Simulation summary

| Formula | Case | Functional | Remark | Result |
|---|---|---|---|---|
| amorphous phase of In-Ga-Zn-O with 2:1:3 cation stoichiometry | O atom (bonded to 2 Ga and 1 Zn at 1.85 to 1.91 Å), pristine, quenched model 1 | HSE06 on r2SCAN geometries | such values missed their lab check; a learned potential made the glass | ¹⁷O QCC (C_Q) 5.07 MHz |
| unsupported 6-cation-layer (100) slab cleaved from ferroelectric o-ZrO₂ (Pca21) | clean slab at -3% equibiaxial strain, polar axis along [001] | LDA on r2SCAN+rVV10 geometries | not checked against measurements | surface formation energy (mean of both faces, relative to the equally strained crystal) 1.8 J/m²; energy relative to the unstrained bulk monoclinic (P21/c) phase 524.9 meV per cation; energy of the equally strained parent crystal relative to the unstrained bulk monoclinic (P21/c) phase 67.9 meV per cation; abs. face-to-face vacuum-level offset 0.00 eV |
| Sc segregated at the Σ5 (310)[001] symmetric tilt grain boundary in fcc Cu | site of lowest segregation energy, one solute atom per 0.81 nm² | r2SCAN meta-GGA | - | solute-to-nearest-Cu distance for the Sc solute 2.72 Å; Q_Bader(Sc solute) 1.63 e; Voronoi volume of the Sc solute 15.3 Å³ |
| ClF3 adsorbed on Ge(100)-(2×1), with one Cl on each dimer atom | coverage 0.78 per nm², reacted: split into Cl (on Ge) and 3 × F (on Ge), 3 Cl-F bonds opened | ωB97M-V//r2SCAN+rVV10 | not checked against measurements; other products may be lower | adsorption energy with surface reaction, referenced to the gas-phase molecule (exothermic negative) -8.26 eV |